Formula & Method & Remark & Result \\
\hline
YC2–AlGaN2(10-10) interface & r2SCAN with HSE06 band edges & this method failed its lab check & barrier height Φ_Bn 1.71 eV; barrier height Φ_Bp 2.47 eV \\
NiAl(110) on 4H-type SiC(10−10) & r2SCAN+rVV10 with HSE06 band edges & - & barrier height Φ_Bn 1.69 eV \\
VPt3–Ga2AsP(110) interface & r2SCAN & - & specific interfacial energy 0.36 J m⁻² \\
Ti2Pd–Ge(001) interface & r2SCAN & - & specific interfacial energy 0.16 J m⁻² \\
Ge0.9Ga0.1O1.95/4H-SiC stack & r2SCAN with hybrid band edges & a learned potential made the glass & ΔE_v (semiconductor relative to the insulator) 3.612 eV \\
amorphous B2Ti2O7 on AlGaAs2 & r2SCAN & a learned potential made the glass; this method failed its lab check & ρ (insulator) 2.398 g cm⁻³; ε_∞ of the gate dielectric 3.129 \\
F-43m SiGe(110) on Pm-3m SrTiO3(110) & r2SCAN+rVV10 with HSE06 band edges & - & ΔE_v (film relative to the substrate) 3.26 eV; ΔE_c (film relative to the substrate) 0.94 eV \\
ScGa–Ge(110) interface & r2SCAN with HSE06 band edges & this method failed its lab check & barrier height Φ_Bn 0.37 eV; barrier height Φ_Bp 0.29 eV \\
P63/mmc V2GaC(0001) on Pnma GdAlO3(110) & r2SCAN+rVV10 with HSE06 band edges & this method failed a lab check: a barrier's change between two metals on one substrate; 4f levels left out & barrier height Φ_Bn 2.60 eV; barrier height Φ_Bp 4.24 eV \\
Nb(110) on ZrSi(210) & r2SCAN+rVV10 & this method failed its lab check & W_sep 3.56 J m⁻²; adhesion energy W_ad (capped at twice the metal's surface energy) 3.56 J m⁻²; wetting angle 64 ° \\
crystalline Mo3TaN4/Al2O3 interface, interfacial oxygen 4.5 nm⁻² & r2SCAN & a learned potential made the glass; this method failed its lab check & effective workfunction Φ_eff 4.928 eV \\
Pd(001) on C49-type TiSi2(111) & r2SCAN+rVV10 & - & interlayer distance at the interface 1.01 Å \\
Ca2Si(100) grown on LaOCl(001) & r2SCAN+rVV10 & - & W_sep 0.38 J m⁻²; shortest distance across the interface 2.79 Å; dipole potential step across the interface -0.33 eV \\
GaAs0.0625Sb0.9375/InAs on InAs(110) & HSE06 + spin-orbit coupling & - & ΔE_c (second layer relative to the first layer) -0.826 eV; ΔE_v (first layer relative to the second layer) 0.582 eV; calculated band gap E_g of the first layer 0.544 eV; calculated band gap E_g of the second layer 0.300 eV \\
Fm-3m Ca(111) on P63/mmc InGaO3(0001) & r2SCAN+rVV10 & - & shortest distance across the interface 2.17 Å; dipole potential step across the interface -1.16 eV \\
crystalline PtRe/ZrO2 interface & r2SCAN & a learned potential made the glass & Φ_m of the separated electrode 5.293 eV; unrelaxed W_sep 2.587 J m⁻² \\
InP3 on SiGe(110) & r2SCAN & - & specific interfacial energy 0.61 J m⁻² \\
ScGe(001) grown on AlF3(01-12) & r2SCAN+rVV10 & - & shortest distance across the interface 2.01 Å; dipole potential step across the interface -1.43 eV \\
CuSe2(101) grown on RuAs2(101) & r2SCAN+rVV10 & this method failed a lab check: work of separation & W_sep 1.66 J m⁻² \\
F-43m GaN(110) on P-3m1 HfS2(0001) & r2SCAN+rVV10 with HSE06 band edges & - & ΔE_v (film relative to the substrate) 0.58 eV; ΔE_c (film relative to the substrate) 1.74 eV \\
BaZr0.75Ge0.25O3/PbZrO3 on a (001) PbZrO3 substrate & a dielectric-dependent hybrid + spin-orbit coupling & this method failed a lab check: barrier for electrons & ΔE_c (second layer relative to the first layer) -0.800 eV \\
I-42d CuAlTe2(110) on F-43m InP(110) & r2SCAN+rVV10 & - & W_sep 1.37 J m⁻²; minimum film–substrate interatomic distance 2.22 Å; potential energy step across the interfacial dipole layer 0.08 eV \\
ZrRh3(100) grown on Ru2B3(10-12) & r2SCAN+rVV10 & - & W_sep 4.89 J m⁻²; shortest distance across the interface 1.97 Å; contact potential -0.28 eV \\
amorphous Si0.6B0.4O1.8 on 4H-SiC & r2SCAN with hybrid band edges & a learned potential made the glass & ΔE_v (semiconductor relative to the insulator) 3.885 eV \\